Simulation summary

GGA-PBE run on LaCo₂P₂ (lanthanum cobalt phosphide) (#139), in the LaCo₂B₂ lattice finished: mean distance to the nearest neighbour = 2.300 Å, mean distance from the P site to its 4 nearest neighbours = 2.151 Å
LDA run on SnSi3C4 (P-43m), -3.6% uniaxial strain along [111], other dimensions held finished: mean distance to the nearest neighbour = 1.885 Å, shortest distance from Si to its first shell of neighbours = 1.856 Å, longest distance from Si to its first shell of neighbours = 1.889 Å
PBE+D3(BJ) run on HfSSe (#156), shear strain of +4.5% between the [11̄00] and [112̄0] directions finished: mean distance to the nearest neighbour = 2.567 Å, shortest distance from Se to its first shell of neighbours = 2.650 Å, longest distance from Se to its first shell of neighbours = 2.692 Å
GGA-PBEsol run on GeSi₂N₄ (#6), +2.4% (001) biaxial strain, out-of-plane dimension fixed finished: mean distance to the nearest neighbour = 1.778 Å, shortest distance from N to its first shell of neighbours = 1.737 Å, longest distance from N to its first shell of neighbours = 1.863 Å
GGA-PBE run on cubic ZrBaO₃ (#221), shear strain of +1.5% between the [001] and [110] directions finished: mean distance to the nearest neighbour = 2.284 Å, shortest distance from Zr to its first shell of neighbours = 2.112 Å, longest distance from Zr to its first shell of neighbours = 2.112 Å
GGA-PBEsol run on BiSbSe3, sheet finished: mean distance to the nearest neighbour = 2.847 Å, height between the outermost atoms = 6.918 Å, lattice constant a = 4.054 Å, mean distance from the Se site to its first shell of neighbours = 2.913 Å
GGA-PBE run on Hf₃TiS₈ (hafnium titanium sulfide) (#115), in the Hf₃ZrS₈ lattice finished: mean distance to the nearest neighbour = 2.517 Å, mean distance from the Ti site to its 4 nearest neighbours = 2.482 Å
GGA-PBEsol run on HfTi6C2N5 (R3m), -3.6% biaxial strain in the (0001) plane, other dimensions held finished: mean distance to the nearest neighbour = 2.073 Å, shortest distance from Hf to its first shell of neighbours = 2.160 Å, longest distance from Hf to its first shell of neighbours = 2.170 Å
GGA-PBEsol run on FeCoB2 (P21/m), +4.5% uniaxial strain along [001], other dimensions held finished: mean distance to the nearest neighbour = 1.965 Å, shortest distance from Co to its first shell of neighbours = 2.118 Å, longest distance from Co to its first shell of neighbours = 2.161 Å
GGA-PBEsol run on TiO₂ (titanium oxide) (#62), shear strain of +0.75% between the [100] and [010] directions finished: mean distance to the nearest neighbour = 1.824 Å, shortest distance from Ti to its first shell of neighbours = 1.770 Å, longest distance from Ti to its first shell of neighbours = 1.980 Å
GGA-PBEsol run on CdBaF₂Cl₂ (#166), in the BaHgF₂Cl₂ lattice finished: mean distance to the nearest neighbour = 2.423 Å, mean distance from the Cd site to its 2 nearest neighbours = 2.352 Å
GGA-PBEsol run on HfZrS₄ (hafnium zirconium sulfide) (#115), in the HfTiS₄ lattice finished: mean distance to the nearest neighbour = 2.490 Å, mean distance from the Zr site to its 4 nearest neighbours = 2.495 Å
GGA-PBE run on Mo-Pb-Sn compound Mo₆PbSn (#200), in the Nb₆PbSn lattice finished: mean distance to the nearest neighbour = 2.675 Å, mean distance from the Mo site to its 14 nearest neighbours = 3.104 Å
GGA-PBE run on CaS (calcium sulfide) (#225), in the CaSe lattice finished: mean distance to the nearest neighbour = 2.982 Å, mean distance from the S site to its 6 nearest neighbours = 2.982 Å
GGA-PBEsol run on CuPt-ordered GaInAs₂ (#160), +2% (0001) biaxial strain, out-of-plane dimension fixed finished: mean distance to the nearest neighbour = 2.528 Å, shortest distance from Ga to its first shell of neighbours = 2.465 Å, longest distance from Ga to its first shell of neighbours = 2.559 Å
GGA-PBEsol run on GeSi₇ (#146), shear strain of +2.25% between the [11̄00] and [0001] directions finished: mean distance to the nearest neighbour = 2.353 Å, shortest distance from Ge to its first shell of neighbours = 2.405 Å, longest distance from Ge to its first shell of neighbours = 2.428 Å